First-principles data

At the DFT (r2SCAN) level, the (1 0 -1) face of triclinic Cs2NiPt3Ge4 (P1) (treated as non-magnetic) shows a surface energy of 0.42 J/m².

According to DFT (r2SCAN), the (10-10) face of hexagonal CoRu3 (P63/mmc) has a work function of 4.85 eV.

According to DFT (r2SCAN), ZnHfN2 (P3m1) has a shear modulus of 94 GPa and a Young's modulus of 243 GPa.

At the DFT (r2SCAN) level, Y-124 (Y-124) shows a magnetic moment of 0.00 μB per atom.

According to DFT-PBEsol, orthorhombic VSiAs (Pnma) has a bulk modulus of 159 GPa.

According to hybrid DFT (HSE06), orthorhombic BiCrO3 (bismuth chromite) (Pnma) has a formation energy of -1.69 eV per atom.

According to DFT (r2SCAN), the (1 0 2) face of tetragonal Hf5Si4 (P41212) has a surface energy of 2.17 J/m².

According to DFT (r2SCAN), Zn4B6O12S (I-43m) has a magnetic moment of 0.00 μB per atom.

At the DFT (r2SCAN) level, tetragonal Mn4Co5Ga (P4/mmm) shows a largest atomic moment of 3.15 μB, a magnetisation of 0.00 T, a size of the spin polarisation at Fermi level of 0.00 % and a lead of parallel spins over the best other order of -6 meV per magnetic atom.

At the hybrid DFT (HSE06) level, hexagonal Li2MgO2 (P63/mmc) shows a theoretical least direct gap of 5.32 eV.

According to hybrid DFT (HSE06), monoclinic Cu2CdTiO4 (P2/c) has a magnetic moment of 0.00 μB per atom.

According to DFT (r2SCAN), rhombohedral Pb8Zr6TaMoO24 (R3) has a formation energy of -2.55 eV per atom.

At the DFT (r2SCAN) level, monoclinic CrNb4V2SiO20 (P2) shows a bulk modulus of 49 GPa.

At the DFT (r2SCAN) level, the (01-17) surface of Sc5Pd4Pt5ZnSn4 (P3m1) shows a surface energy of 1.30 J/m².

At the r2SCAN+rVV10 level, hexagonal CsLi3Ba4As3 (P-6m2) shows a volume of 36.1 Å³ per atom.

According to r2SCAN+rVV10, HgCd2TeSe2 (Cmc21) has a shear modulus of 13 GPa and a Young's modulus of 37 GPa.

At the DFT (r2SCAN) level, orthorhombic TaNi2Ir (Cmcm) shows a magnetic moment of 0.00 μB per atom.

According to DFT (r2SCAN), L10 FePt (P4/mmm) has a shear modulus of 89 GPa and a Young's modulus of 234 GPa.

At the DFT (r2SCAN) level, the (0 1 1) face of orthorhombic V2W (Fmmm) shows a work function of 4.17 eV.

At the hybrid DFT (HSE06) level, monoclinic Ti3TaVO11 (P21/m) shows a theoretical least direct gap of 2.84 eV and a theoretical band gap with spin-orbit coupling of 2.14 eV.

According to DFT (r2SCAN), BiAlSn6O16 (C2/m) has a formation energy of -1.85 eV per atom.

According to DFT (r2SCAN), monoclinic Ca3N2 (tricalcium dinitride) (C2/m) has a magnetic moment of 0.00 μB per atom.

According to DFT (r2SCAN), K2Mo3S4 (R-3) has a shear modulus of 8 GPa and a Young's modulus of 22 GPa.

According to DFT (r2SCAN), Sr6Ti4IrNbV12O48 (P1) has a magnetic moment of 0.00 μB per atom.

At the hybrid DFT (HSE06) level, monoclinic NbS2Br2 (C2/m) shows a theoretical least direct gap of 2.42 eV.

At the DFT (r2SCAN) level, cubic Au2TiAl (Fm-3m) shows a density of 11.81 g/cm³, an energy above competing phases of 41 meV/atom, a cohesive energy of 4.24 eV/atom and a states at Fermi level of 0.45 per eV per atom.

According to DFT (r2SCAN), triclinic Ni16Pt16Ge6Si24BAs (P1) has a volume of 13.8 Å³ per atom.

At the r2SCAN+U level, Cs8Fe8SnSi15O48 (P1) shows a largest atomic moment of 3.84 μB, a magnetisation of 0.00 T and a lead of parallel spins over the best other order of -4 meV per magnetic atom.

At the r2SCAN+rVV10 level, tetragonal ordered Mg0.4Cd0.6Te0.2Se0.8 (I-4m2) shows a formation energy of -0.92 eV per atom.

According to r2SCAN+rVV10, monoclinic Cs2RbBi2Ta3O12 (Cm) has a magnetic moment of 0.00 μB per atom.

At the DFT (r2SCAN) level, KNaNbSbO6 (R3) shows a density of 5.03 g/cm³, an energy above competing phases of 39 meV/atom and a cohesive energy of 5.04 eV/atom.

At the r2SCAN+U level, wurtzite cobaltous oxide shows a bulk modulus of 144 GPa. When CoO (NaCl type, Fm-3m) is measured, the bulk modulus is 185 GPa.